First-principles data

LaTaON2 (lanthanum tantalum oxynitride) (space group Fmmm) by r²SCAN shifted to the HSE06 gap => refractive index along the a axis at 589 nm 2.84, refractive index nb at 589 nm 3.41, refractive index along the c axis at 589 nm 3.94